Formula	Symmetry	Case	Theory	Remark	Result
scandium trialuminide	Pm-3m, No. 221	off-stoichiometric, +0.2 at.% Al	RPBE + transition-state theory with r²SCAN vibrations	the same calculation in r2SCAN missed its lab check on diffusion in compounds; a lower path may exist	Arrhenius activation energy at 300 °C of the net-transport (not tracer) diffusivity of whole formula units 3.15 eV; log10 of the net-transport (not tracer) diffusivity of whole formula units in cm²/s at 100 °C -42.9; log10 of the net-transport (not tracer) diffusivity of whole formula units in cm²/s at 300 °C -28.0; log10 of the net-transport (not tracer) diffusivity of whole formula units in cm²/s at 400 °C -23.9
gas-phase dissociative electron attachment e⁻ + GaMeI → GaI⁻ + CH3	-	-	ωB97M-V//ωB97X-D3(BJ)	not checked against measurements	thermochemical threshold energy at 0 K 0.43 eV
gas-phase dissociation [(AlF3)2]⁻ (rearranged) → AlF3⁻ + AlF3	-	-	ωB97M-V//ωB97X-D3(BJ)	not checked against measurements	dissociation energy at 0 K 2.33 eV
V_O with H and F added, near the amorphous HfO$_{2}$/amorphous InGa$_{3}$Zn$_{2}$O$_{8}$ interface	-	depth in a-HfO$_{2}$ = 0.2 Å, relative to interface 1	hybrid DFT (HSE06)	one site in one model	net spin moment (charge state +2) 0.00 μB
silicon	-	substitutional Al dopant next to a Fe interstitial, charge +1, spin 2, about Cs symmetry, nucleus: Si with 4 Si at 2.34 to 2.36 Å, 4.81 Å from the atom with the most spin, mean of 2 alike	PBEsol on HSE06 geometries	the isotropic part lacks core polarization	isotropic ²⁹Si hyperfine coupling a -1.97 MHz; axial ²⁹Si hyperfine coupling b (A∥ = a + 2b) -1.24 MHz
(Al, Ta) co-doped monoclinic Hf$_{0.5}$Zr$_{0.5}$O$_{2}$ (P21/c) with 3.12% Al and 3.12% Ta on the cation sites	-	zero stress, one Hf$_{15}$Zr$_{15}$AlTaO$_{64}$ special quasirandom structure (SQS)	r²SCAN+rVV10	-	effective coordination number of Al 5.6; mean bond length of Al 1.966 Å; effective coordination number of Hf 6.7; mean bond length of Hf 2.127 Å; effective coordination number of Zr 6.7; mean bond length of Zr 2.134 Å
clean GaN(10-10)	-	reaction Ge (adatom) + Ga (top layer) → Ge (top layer) + Ga (adatom) (an adatom's exchange into the top layer), 1.32 nm² cell	r²SCAN+rVV10	not checked against measurements	reaction energy -0.48 eV
gaseous BaO	-	name: barium monoxide	ωB97M-V//ωB97X-D3(BJ)	-	Ba 6s share of the extra electron's orbital in the relaxed anion 58 %; share of the extra electron's orbital in the relaxed anion that lies outside the free atoms' occupied shells 41 %; root-mean-square radius of the extra electron's orbital in the relaxed anion 4.3 Å
α-cristobalite SiO$_{2}$(101) with 4.9 F atoms per nm²	-	etch step (*O)SiF3 + F2(g) → *OF + SiF4(g) (F2 breaking the last Si-O back bond; once the site has reacted with 2 HF), 1.63 nm^2 surface supercell	r²SCAN+rVV10	-	length of the new O-F bond in the product 1.44 Å
fluorinated anatase TiO$_{2}$(101) at 10.3 F/nm²	-	1.16 nm^2 surface supercell	HSE06-D3(BJ)//r²SCAN+rVV10	-	highest occupied level of the slab (relative to vacuum) -10.48 eV; lowest unoccupied level of the slab (relative to vacuum) -6.35 eV
C	Fd-3m	Sn on C's site next to a vacancy of C, in the lowest form on its migration path	hybrid DFT (HSE06)	depends on the cell's size; the same calculation in r2SCAN missed its lab check	relaxation volume (charge -2, Fermi level at the valence band top) 11.3 Å³; relaxation volume (charge -2, Fermi level at the conduction band bottom) 9.6 Å³
polar orthorhombic HfO$_{2}$ (space group Pca2_1) with 6.25% of the cations replaced by Y and 6.25% by Nb	-	(001) thin film under -2% biaxial strain, one quasirandom Hf$_{28}$Y$_{2}$Nb$_{2}$O$_{64}$ supercell	r²SCAN+rVV10	-	mean Born effective charge of Y 4.03 e; mean Born effective charge of Hf 5.23 e; mean Born effective charge of Nb 6.18 e; mean Born effective charge of O -2.61 e
clean Ru(0001)	-	reaction [C5H6O2]H* + Hf(NEtMe)4 → [C5H6O2]Hf(NEtMe)3* + HNEtMe (Hf(NEtMe)4 = tetrakis(ethylmethylamido)hafnium) at a full inhibitor layer of acetylacetone (enol) (bound by Hacac → C5H7O2* + ½ H2; 2.5 per nm²), simulation cell cross-section 1.57 nm²	rev-vdW-DF2//r²SCAN+rVV10	not checked against measurements	reaction energy (from the separated reactants to the adsorbed products) -1.29 eV; reaction energy (from the separated reactants to the separated products) -0.68 eV
gas-phase reaction Ag(iPr-fmd) → Ag + iPr-fmd	-	iPr-fmd: N,N'-diisopropylformamidinato	a collision-limit estimate on PBE0-D3(BJ)	not checked against measurements	log10 of an upper bound on the high-pressure rate constant in s⁻¹ (200 °C) -3.4; log10 of an upper bound on the high-pressure rate constant in s⁻¹ (300 °C) 0.2; log10 of an upper bound on the high-pressure rate constant in s⁻¹ (400 °C) 2.8
NO/Ni(111)	-	-	RPBE//rev-vdW-DF2	the same calculation in rev-vdW-DF2 missed its lab check on binding energies	harmonic free energy of adsorption at 10 Pa (200 °C) -0.72 eV; harmonic free energy of adsorption at 10 Pa (300 °C) -0.47 eV; harmonic free energy of adsorption at 10 Pa (400 °C) -0.22 eV
third transition state in the aqueous cleavage of the Si-Si bond of SiH-Si at a corner of a ten-atom cage cut from silicon and capped with H, as on a (111) face (a cluster model of silicon) by water	-	3 further explicit waters, in pure water, associative path; at this point: 2 H transfers	B3LYP-D4/C-PCM	-	Si-Si distance (bond to the leaving group) 4.110 Å; magnitude of the imaginary frequency 947 cm-1